First-principles data

HSE06 ΔSCF on r²SCAN geometries gives an In atom (with a share of the trapped electrons; neighbours O at 2.11, 2.13, 2.14, 2.16 and 2.46 Å; nearest metal In at 2.96 Å; 2.21 Å from the defect) at an O vacancy with one H 2.0 Å away (charge -1; as H on metal; the missing O was bonded to 3 In and 1 Ga; the metals nearest to the vacant site are Ga at 1.8 Å, In at 1.8 Å, In at 2.2 Å, In at 2.4 Å and Ga at 3.8 Å) in a-InGaZnO (In:Ga:Zn = 3:2:1) (remark: not checked against measurements; a learned potential made the glass; it may ionize in a larger cell; metals trap two of the electrons, and in HSE06 such forms are almost never as stable as charge +1; without the cell's charged background, about 0.2 eV higher per unit of positive charge) an In 3d XPS binding energy shift vs. the mean over In atoms in the defect-free film of -0.51 eV.
r²SCAN ΔSCF gives an In atom (with a share of the trapped electrons; neighbours O at 2.11, 2.21 and 2.22 Å; nearest metal Zn at 2.61 Å; 2.76 Å from the defect) at interstitial H (charge -1; as a hydroxyl; nearest metals In at 2.5 Å, In at 2.6 Å, In at 2.8 Å, In at 2.9 Å and In at 3.3 Å) in a-InZnO (In:Zn = 1:2) (remark: not checked against measurements; a learned potential made the glass; metals trap two of the electrons, and in HSE06 such forms are almost never as stable as charge +1; includes a lasting rearrangement of the glass; without the cell's charged background, about 0.2 eV higher per unit of positive charge) an In 3d XPS binding energy shift vs. the mean over In atoms in the defect-free film of -0.04 eV.
LAK ΔSCF on r²SCAN geometries gives an In atom (with a share of the trapped electrons; neighbours O at 2.13, 2.25, 2.26 and 2.40 Å; nearest metal In at 2.89 Å; 1.94 Å from the defect) at an O vacancy with one H 3.7 Å away (charge -1; as H on metal; the missing O was bonded to 3 In; the metals nearest to the vacant site are In at 1.9 Å, In at 2.0 Å, In at 2.4 Å, In at 2.7 Å and Zn at 4.0 Å) in a-InZnO (In:Zn = 5:1) (remark: not checked against measurements; a learned potential made the glass; the structure isn't a minimum in HSE06; it may ionize in a larger cell; metals trap two of the electrons, and in HSE06 such forms are almost never as stable as charge +1; without the cell's charged background, about 0.2 eV higher per unit of positive charge) an In 3d XPS binding energy shift vs. the mean over In atoms in the defect-free film of -0.41 eV.
r²SCAN ΔSCF gives an In atom (with a share of the trapped electrons; neighbours O at 2.11, 2.21, 2.23 and 2.24 Å; nearest metal In at 2.81 Å; 2.28 Å from the defect) at an O vacancy holding one H (charge -1; as H on metal; the missing O was bonded to 4 In; nearest metals In at 2.0 Å, In at 2.3 Å, In at 2.3 Å, In at 2.3 Å and In at 3.6 Å) in amorphous In-Ga oxide (In:Ga = 3:1) (remark: not checked against measurements; a learned potential made the glass; it may ionize in a larger cell; metals trap two of the electrons, and in HSE06 such forms are almost never as stable as charge +1; without the cell's charged background, about 0.2 eV higher per unit of positive charge) an In 3d XPS binding energy shift vs. the mean over In atoms in the defect-free film of -0.57 eV.
r²SCAN ΔSCF predicts that an In atom (with a share of the trapped electrons; neighbours O at 2.09, 2.18, 2.38 and 2.40 Å; nearest metal Zn at 2.88 Å; 1.54 Å from the defect) at an O vacancy (charge 0; the missing O was bonded to 1 In, 1 Ga and 2 Zn; nearest metals In at 1.5 Å, Zn at 1.8 Å, Ga at 2.0 Å, Zn at 2.5 Å and Ga at 3.6 Å) in a-InGaZnO (In:Ga:Zn = 1:3:2) (remark: not checked against measurements; a learned potential made the glass) has an In 3d XPS binding energy shift vs. the mean over In atoms in the defect-free film of -0.67 eV.
HSE06 ΔSCF on r²SCAN geometries predicts that an In atom (with a share of the trapped electrons; neighbours O at 2.10, 2.19, 2.20 and 2.30 Å; nearest metal Zn at 2.87 Å; 1.86 Å from the defect) at an O vacancy (charge 0; the missing O was bonded to 1 In, 1 Ga and 2 Zn; nearest metals Zn at 1.8 Å, In at 1.9 Å, Zn at 1.9 Å, Ga at 2.5 Å and Zn at 3.4 Å) in amorphous In-Ga-Zn oxide (In:Ga:Zn = 1:1:2) (remark: not checked against measurements; a learned potential made the glass) has an In 3d XPS binding energy shift vs. the mean over In atoms in the defect-free film of -0.06 eV.
HSE06 ΔSCF on r²SCAN geometries predicts that an In atom (neighbours O at 2.05, 2.13, 2.22, 2.23, 2.28 and 2.44 Å; nearest metal In at 3.20 Å; 2.62 Å from the defect) at interstitial H (charge +1; as a hydroxyl; nearest metals Zn at 2.4 Å, In at 2.5 Å, Zn at 2.5 Å, In at 2.6 Å and Zn at 3.0 Å) in a-InZnO (In:Zn = 1:3) (remark: not checked against measurements; a learned potential made the glass; without the cell's charged background, about 0.2 eV higher per unit of positive charge) has an In 3d XPS binding energy shift vs. the mean over In atoms in the defect-free film of 0.38 eV.
PBEsol ΔSCF on HSE06 geometries predicts that an In atom (bonded to 5 O at 2.12 to 2.31 Å; 2.9 Å from the defect's centre; 3.5 Å into the amorphous In2O3 from the interface) at an O vacancy with 2 N in place of 2 O beside it (charge +6; 0.7 Å into the amorphous In2O3 from the interface) in a stack of all-amorphous HfO2-on-In2O3 stack (remark: atoms' shifts narrowly missed their lab check; one small model of the interface; includes a wider rearrangement of the stack; an unsure alignment; atoms move off their sites; the defect has rebonded away from its first site) has an In 3d binding energy shift relative to the average inside the defect-free amorphous In2O3 of 1.07 eV, an initial-state component of the In 3d binding-energy shift, referenced to the average peak position inside the pristine a-In2O3 of 1.21 eV and an In 3d CLS, screening part (ref. mean line inside defect-free a-In2O3) of -0.14 eV.
r²SCAN ΔSCF predicts that an In atom (neighbours O at 2.12, 2.20, 2.22, 2.26 and 2.44 Å; H at 1.81 Å; nearest metal Zn at 3.19 Å; 1.8 Å from the defect) at interstitial H (charge -1; as H on metal; nearest metals In at 1.8 Å, Zn at 2.2 Å, Zn at 2.5 Å, In at 2.7 Å and In at 3.0 Å) in a-InZnO (In:Zn = 2:1) (remark: not checked against measurements; a learned potential made the glass; usually not the lowest form at this charge; includes a lasting rearrangement of the glass; without the cell's charged background, about 0.2 eV higher per unit of positive charge) has an In 3d XPS binding energy shift vs. the mean over In atoms in the defect-free film of -0.26 eV.
PBEsol ΔSCF on HSE06 geometries predicts that an In atom (bonded to 5 O at 2.03 to 2.20 Å; 4.3 Å from the defect's centre; 1.4 Å into the amorphous InGaZnO4 from the interface) at an O vacancy with added H (charge +3; 0.3 Å into the amorphous InGaZnO4 from the interface) in a stack of model 2 of an amorphous SiO2 film on amorphous InGaZnO4 (remark: atoms' shifts narrowly missed their lab check; one small model of the interface; includes a wider rearrangement of the stack; atoms move off their sites; the passivant doesn't stay bonded at the defect; a final state kept from drawing electrons into an empty level) has a change in the same atom's In 3d binding energy on introducing the defect of 0.82 eV, an initial-state term of ΔE_B(In 3d) relative to the same atom in the defect-free model of 0.91 eV and an In 3d ΔBE, final-state part (with defect minus without, same atom) of -0.09 eV.
r²SCAN ΔSCF on HSE06 geometries predicts that an In atom (bonded to 2 O at 2.06 to 2.32 Å and 2 P at 2.52 to 2.55 Å; 2.6 Å from the defect's centre; 0.8 Å into the InP from the interface) at interstitial H (charge +1; at the interface) in a stack of HfO2 on InP(001) with In termination (remark: atoms' shifts narrowly missed their lab check; one small model of the interface) has a change in the same atom's In 3d binding energy on introducing the defect of 0.36 eV.
r²SCAN ΔSCF gives an In atom (with a share of the trapped electrons; neighbours O at 2.02, 2.06 and 2.16 Å; nearest metal Zn at 2.70 Å; 1.62 Å from the defect) at an O vacancy (charge 0; the missing O was bonded to 1 In, 1 Ga and 1 Zn; nearest metals Ga at 1.6 Å, In at 1.6 Å, Zn at 2.0 Å, In at 3.3 Å and Zn at 3.4 Å) in a-InGaZnO (In:Ga:Zn = 2:1:2) (remark: not checked against measurements; a learned potential made the glass) an In 3d XPS binding energy shift vs. the mean over In atoms in the defect-free film of 0.02 eV.
LAK ΔSCF on r²SCAN geometries gives an In atom (neighbours O at 2.00, 2.03, 2.04 and 2.16 Å; nearest metal Ga at 3.07 Å; 2.23 Å from the defect) at an O vacancy (charge +2; the missing O was bonded to 4 In; nearest metals In at 2.2 Å, In at 2.5 Å, In at 2.6 Å, In at 2.7 Å and In at 3.1 Å) in a-InGaZnO (In:Ga:Zn = 3:1:1) (remark: not checked against measurements; a learned potential made the glass; without the cell's charged background, about 0.2 eV higher per unit of positive charge) an In 3d XPS binding energy shift vs. the mean over In atoms in the defect-free film of 0.64 eV.
LAK ΔSCF on r²SCAN geometries predicts that an In atom (with a share of the trapped electrons; neighbours O at 2.14, 2.20, 2.21, 2.24 and 2.65 Å; nearest metal In at 2.67 Å; 5.9 Å from the defect) at interstitial H (charge -1; as a hydroxyl; nearest metals Ga at 2.4 Å, Zn at 2.4 Å, In at 2.5 Å, In at 2.8 Å and Ga at 3.3 Å) in amorphous InGaZnO4 (cooled at 3 K/ps) (remark: not checked against measurements; a learned potential made the glass; it may ionize in a larger cell; metals trap two of the electrons, and in HSE06 such forms are almost never as stable as charge +1; includes a lasting rearrangement of the glass; without the cell's charged background, about 0.2 eV higher per unit of positive charge) has an In 3d XPS binding energy shift vs. the mean over In atoms in the defect-free film of -0.75 eV.
r²SCAN ΔSCF predicts that an In atom (neighbours O at 2.03, 2.04, 2.08, 2.25 and 2.27 Å; nearest metal In at 3.14 Å; 2.27 Å from the defect) at an O vacancy (charge +2; the missing O was bonded to 4 In; nearest metals In at 2.3 Å, In at 2.3 Å, In at 2.5 Å, In at 2.7 Å and Ga at 3.8 Å) in a-InGaO (In:Ga = 2:1) (remark: not checked against measurements; a learned potential made the glass; without the cell's charged background, about 0.2 eV higher per unit of positive charge) has an In 3d XPS binding energy shift vs. the mean over In atoms in the defect-free film of 0.23 eV.
LAK ΔSCF on r²SCAN geometries gives an In atom (neighbours O at 2.10, 2.10, 2.11, 2.14 and 2.28 Å; nearest metal In at 3.11 Å; 2.84 Å from the defect) at an O vacancy (charge +2; the missing O was bonded to 2 In and 1 Zn; nearest metals Zn at 2.3 Å, In at 2.3 Å, In at 2.8 Å, In at 3.1 Å and In at 3.2 Å) in a-InGaZnO (In:Ga:Zn = 2:1:3) (remark: not checked against measurements; a learned potential made the glass; without the cell's charged background, about 0.2 eV higher per unit of positive charge) an In 3d XPS binding energy shift vs. the mean over In atoms in the defect-free film of 0.34 eV.
r²SCAN ΔSCF predicts that the Sb-In pair (Sb(Ge)–In(Ge)) in Ge (at the measured lattice, charge 0, atom: In with 3 Ge at 2.54 Å and 1 Sb at 2.74 Å, part of the defect) (remark: such values missed their lab check, which had only other elements; one k-point can split like atoms by about 0.3 eV) has an In 3d binding energy minus that of indium substituting for germanium in charge state -1 of 0.44 eV, an initial-state component of the In 3d XPS chemical shift, referenced to indium substituting for germanium in the -1 charge state of 0.42 eV and a final-state contribution to the In 3d core-level shift relative to In on the Ge site in charge state -1 of 0.02 eV.
r²SCAN ΔSCF predicts that an In atom (neighbours O at 2.05, 2.08, 2.12, 2.18 and 2.21 Å; nearest metal In at 3.03 Å; 2.67 Å from the defect) at interstitial H (charge +1; as a hydroxyl; nearest metals In at 2.6 Å, In at 2.7 Å, In at 2.7 Å, Zn at 2.9 Å and Ga at 2.9 Å) in a-InGaZnO (In:Ga:Zn = 5:1:6) (remark: not checked against measurements; a learned potential made the glass; includes a lasting rearrangement of the glass; without the cell's charged background, about 0.2 eV higher per unit of positive charge) has an In 3d XPS binding energy shift vs. the mean over In atoms in the defect-free film of -0.06 eV.
LAK ΔSCF on r²SCAN geometries predicts that an In atom (with a share of the trapped electrons; neighbours O at 2.12, 2.15, 2.17 and 2.21 Å; nearest metal In at 2.91 Å; 3.73 Å from the defect) at an O vacancy holding one H (charge -1; as H on metal; the missing O was bonded to 2 In and 2 Zn; nearest metals Zn at 1.7 Å, Zn at 2.0 Å, In at 2.3 Å, In at 2.4 Å and Ga at 3.5 Å) in a-InGaZnO (In:Ga:Zn = 5:1:3) (remark: not checked against measurements; a learned potential made the glass; it may ionize in a larger cell; metals trap two of the electrons, and in HSE06 such forms are almost never as stable as charge +1; without the cell's charged background, about 0.2 eV higher per unit of positive charge) has an In 3d XPS binding energy shift vs. the mean over In atoms in the defect-free film of -0.39 eV.
r²SCAN ΔSCF on HSE06 geometries predicts that an In atom (bonded to 4 O at 2.03 to 2.12 Å; 3.4 Å from the defect's centre; 5.6 Å into the amorphous InGaZnO4 from the other interface) at an O vacancy (charge +2; 6.3 Å into the amorphous InGaZnO4 from the interface) in a stack of all-amorphous HfO2-on-InGaZnO4 stack (remark: atoms' shifts narrowly missed their lab check; one small model of the interface; includes a wider rearrangement of the stack; atoms move off their sites) has an In 3d binding energy shift relative to the average inside the defect-free amorphous InGaZnO4 of 0.94 eV.
HSE06 ΔSCF on r²SCAN geometries gives an In atom (with a share of the trapped electrons; neighbours O at 2.14, 2.25, 2.35, 2.54 and 2.54 Å; nearest metal Ga at 2.70 Å; 3.58 Å from the defect) at interstitial H (charge -1; as a hydroxyl; nearest metals Zn at 2.5 Å, Zn at 2.5 Å, Ga at 2.6 Å, Ga at 2.6 Å and Ga at 2.9 Å) in amorphous In-Ga-Zn oxide (In:Ga:Zn = 1:2:1) (remark: not checked against measurements; a learned potential made the glass; metals trap two of the electrons, and in HSE06 such forms are almost never as stable as charge +1; includes a lasting rearrangement of the glass; without the cell's charged background, about 0.2 eV higher per unit of positive charge) an In 3d XPS binding energy shift vs. the mean over In atoms in the defect-free film of -0.19 eV.
r²SCAN ΔSCF on HSE06 geometries predicts that an In atom (bonded to 5 O at 2.06 to 2.34 Å; 5.3 Å from the defect's centre; 7.0 Å into the amorphous In3GaZn2O8 from the other interface) at an O vacancy with added N (charge +4; spin moment 1 μB; 6.9 Å into the amorphous In3GaZn2O8 from the interface) in a stack of all-amorphous Al2O3-on-In3GaZn2O8 stack (remark: atoms' shifts narrowly missed their lab check; one small model of the interface; the mean of any spin-split line; includes a wider rearrangement of the stack; an unsure alignment; atoms move off their sites) has an In 3d binding energy shift relative to the average inside the defect-free amorphous In3GaZn2O8 of 0.56 eV.
r²SCAN ΔSCF predicts that a metal with a share of the trapped electrons at an O vacancy holding one H (charge -1; with two electrons trapped on metals) in a-InZnO (In:Zn = 1:1) (remark: not checked against measurements; a learned potential made the glass; without the cell's charged background, about 0.2 eV higher per unit of positive charge; most sites may ionize in a larger cell; some sites aren't minima in HSE06; most sites are probably less stable than at charge +1) has an average In 3d chemical shift at 20 indium sites from the mean indium binding energy in the defect-free film of -0.43 eV, a minimum In 3d core-level binding-energy shift over 20 In sites (relative to the In mean in the defect-free film) of -0.86 eV, an In 3d core-level binding energy shift relative to the In average in the defect-free film (maximum over 20 sites where the atom is In) of 0.03 eV, a mean shift in In 3d core-electron binding energy (ΔCEBE) across the 10 sites whose first coordination shell is 4 O, measured from the In average in the defect-free film of -0.43 eV and a mean shift in In 3d core-electron binding energy (ΔCEBE) across the 4 sites whose first coordination shell is 5 O, measured from the In average in the defect-free film of -0.48 eV.
HSE06 ΔSCF on r²SCAN geometries predicts that an In atom (with a share of the trapped electrons; neighbours O at 2.09, 2.17, 2.17, 2.23 and 2.35 Å; nearest metal Ga at 2.73 Å; 4.86 Å from the defect) at interstitial H (charge -1; as a hydroxyl; nearest metals Ga at 2.4 Å, Ga at 2.5 Å, Ga at 2.5 Å, In at 2.9 Å and Ga at 3.2 Å) in amorphous In-Ga oxide (In:Ga = 1:2) (remark: not checked against measurements; a learned potential made the glass; metals trap two of the electrons, and in HSE06 such forms are almost never as stable as charge +1; without the cell's charged background, about 0.2 eV higher per unit of positive charge) has an In 3d XPS binding energy shift vs. the mean over In atoms in the defect-free film of -0.80 eV.